- Sc$_3$Ga (Pm-3m): PET-OMat-S (machine-learned potential) formation energy per atom -0.31 eV/atom
- Nb$_2$TiVS$_5$O$_3$ (Cm): DFT (PBEsol) formation energy per atom -1.56 eV/atom
- NbPdGa (I4mm): DFT (PBEsol) (remark: without LO-TO splitting) top zone-centre optical mode 245 cm^-1
- In$_2$Al$_2$BAs$_5$ (R3m), neutral indium vacancy (site 1 of 2), 40 atoms per supercell: HSE06 hybrid DFT computed energy gap between occupied and unoccupied states 0.000 eV
- CoVS3 (P21/m): r2SCAN meta-GGA average DOS within approximately ±0.2 eV of the Fermi level 0.409 states/eV per atom
- Cu$_3$Al (P6$_3$/mmc): PET-OMat-S (machine-learned potential) V/N 12.4 Å^3/atom
- AlP$_3$ (R-3m), (10-11) surface, 10.2 Å thick: HSE12 IP 5.16 eV
- Rh$_2$Co$_3$ (P-6m2), ruthenium at the rhodium position (next to 6 Co and 6 Rh), Ru doping level: 25%: v2-sregTM average DOS within approximately ±0.4 eV of the Fermi level 1.141 states/eV per atom, spin polarization around the Fermi energy -17.57 %, M$_{tot}$ per cell 10.07 μ_B, largest on-site spin moment 1.810 μ_B
- Zr$_3$Pt$_2$PdZn$_3$ (P31m), neutral boron at an interstitial site, 27 atoms per supercell: r2SCAN meta-GGA maximum displacement of a host atom from its unrelaxed position 0.457 Å
- CaPdZn$_2$Ge (Imm2): PET-OMAD-S (machine-learned potential) compression modulus 79 GPa
- HgGaTeI (P3m1), 2D sheet, 2L: r2SCAN+rVV10 average electron effective mass 0.34 m0
- TaRh$_2$Al (P4/mmm), (110) surface, 10.2 Å thick: HSE03 computed E$_g$ 0.00 eV